First-principles data

| compound | case | functional | remark | result |
|---|---|---|---|---|
| TiN(111), with a full layer of O in the places of the next N, and H on one O in three, carrying the product of O-H* + RuCpEt(CO)2 → O-RuEt(CO)2* + CpH | reaction RuEt(CO)2* + H2 → RuH(CO)2* + C2H6, 0.93 nm² cell | r2SCAN+rVV10 | the precursor's own reaction is doubtful | qB(reacting Ru, TS) from Bader charge analysis 1.00 e; qB(reacting C, TS) from Bader charge analysis -0.16 e |
| amorphous SiO₂ surface with an OH density of 4.1 nm⁻² | reaction O-[C5H10F3Si]* + Ru(EtCp)2 → O-Ru(EtCp)* + [C5H10F3Si]EtCp (Ru(EtCp)2 = bis(ethylcyclopentadienyl)ruthenium) at a full inhibitor layer of (dimethylamino)dimethyl(3,3,3-trifluoropropyl)silane (bound by SiMe2(C2H4CF3)(NMe2) + H* → SiC5H10F3* + C2H7N; 2.1 per nm²), 1.45 nm² cell | HSE06-D3(BJ)//r2SCAN+rVV10 | not checked against measurements; a higher saddle may lie on the way; one patch of a glass that a learned potential made; the slab has a lower form | apparent activation energy relative to the separated reactants 2.90 eV; activation barrier from the adsorbed state 3.63 eV |